Calculations on Ta2NiTe6 in C2/m, no. 12 with r²SCAN+rVV10 yield a mean imaginary dielectric constant ε₂ due to interband transitions at wavelengths of 800 to 2500 nm of 12.
Calculations on SrLaIr4Ge4 in P4/mmm, no. 123 with DFT-r2SCAN yield a mean imaginary dielectric constant ε₂ due to interband transitions at wavelengths of 800 to 2500 nm of 16.
Calculations on VRuRhGa in P4mm, no. 99 with DFT-r2SCAN yield a mean imaginary dielectric constant ε₂ due to interband transitions at wavelengths of 800 to 2500 nm of 28.
With DFT-r2SCAN, we obtain for MoNiP in Pnma, no. 62 a mean imaginary dielectric constant ε₂ due to interband transitions at wavelengths of 800 to 2500 nm of 33.
Calculations on MgAu2 in Cmcm, no. 63 with DFT-r2SCAN yield a mean imaginary dielectric constant ε₂ due to interband transitions at wavelengths of 800 to 2500 nm of 39.
With DFT-r2SCAN, we obtain for Ca2Zn4Ga3Sn in P-4m2, no. 115 a mean imaginary dielectric constant ε₂ due to interband transitions at wavelengths of 800 to 2500 nm of 18.
Calculations on BaMg12Au6 in R-3m, no. 166 with DFT-r2SCAN yield a mean imaginary dielectric constant ε₂ due to interband transitions at wavelengths of 800 to 2500 nm of 47.
Calculations on Ta2Mo in I4/mmm, no. 139 with DFT-r2SCAN yield a mean imaginary dielectric constant ε₂ due to interband transitions at wavelengths of 800 to 2500 nm of 30.
Calculations on LaIrSn in Pnma, no. 62 with DFT-r2SCAN yield a mean imaginary dielectric constant ε₂ due to interband transitions at wavelengths of 800 to 2500 nm of 38.
Calculations on Pt4Cu2In2B in I4/mmm with DFT-r2SCAN yield a mean imaginary dielectric constant ε₂ due to interband transitions at wavelengths of 800 to 2500 nm of 23.
With DFT-r2SCAN, we obtain for Y4Ni2InGe4 in C2/m, no. 12 a mean imaginary dielectric constant ε₂ due to interband transitions at wavelengths of 800 to 2500 nm of 25.
With DFT-r2SCAN, we obtain for Pd2CuAg in P4/mmm a mean imaginary dielectric constant ε₂ due to interband transitions at wavelengths of 800 to 2500 nm of 21.